First-principles data

Compound & System & Functional & Remark & Log10 of the uptake rate on TiN(100) over that on Si3N4 (150 °C) & Log10 of the uptake rate on TiN(100) over that on Si3N4 (250 °C) & Log10 of the uptake rate on TiN(100) over that on Si3N4 (350 °C) \\
\hline
adsorbate-free TiN(100) versus a-Si3N4 with coverages of 4.3 NH2 nm⁻² and 4.3 NH nm⁻² & initial uptake of bis(1-dimethylamino-2-propoxo)copper with no inhibitor, precursor partial pressure 10 Pa & transition-state theory on rev-vdW-DF2//r²SCAN+rVV10 (no better than guessing on published processes) & this method missed its lab check on sticking probabilities; first steps on ideal surfaces, not a film's selectivity; one patch of a glass that a learned potential made; the slab has a lower form; this approach missed its lab check on selectivity; uptake on TiN(100) may be too high & 3.2 & 3.5 & 4.0 \\